Simulation summary

bilayer of WSiGeN4 (N-Ge-N-W-N-Si-N from the bottom) on WSiGeN4 (N-Si-N-W-N-Ge-N from the bottom) sliding from AbBcBbA BcCaCcB to AbBcBbA CaAbAaC stacking, bottom-up stacking notation, uppercase anions / rev-vdW-DF2 (remark: not checked against measurements) / a (constrained to the monolayer lattice constant aML): 2.959 angstrom / change in electrostatic potential difference across the slab (vacuum above minus vacuum below): -162.3 mV / switchable out-of-plane polarization P_2D (half the absolute change in dipole per area): 0.719 pC/m / ideal interlayer shear strength: 476 MPa / single-layer 2D elastic constant C11: 506.7 N/m / single-layer 2D elastic constant C12: 146.4 N/m
a free-standing (111) film of 6 cation layers cut from polar orthorhombic (Pca21) HfO2, polar axis c, with 1 × (OH⁻ added on the positive face and H⁺ added on the negative face), doped with 1 Si for Hf per 45 Å² cell, dopants in the middle layers / one-shot HSE06 on r²SCAN+rVV10 orbitals and geometries (remark: not checked against measurements) / energy of solution of silicon from α-cristobalite, releasing monoclinic HfO2: 2.347 eV per Si